| Crystal | System | Theory | Remark | E_m into a neighbouring V_Ta [eV] |
|---|---|---|---|---|
| Bi substituting for Ta in amorphous TaC | site average | PBEsol on r²SCAN geometries | not checked against measurements; a learned potential made the glass; some hops don't start from their lowest state; only 2 sites gave a value; sites were chosen for an easy hop of the host's atom | 0.79 |
| In substituting for Ta in amorphous Ru37Ta37N26 | site average | PBEsol on r²SCAN geometries | not checked against measurements; a learned potential made the glass; only 2 sites gave a value; sites were chosen for an easy hop of the host's atom | 0.39 |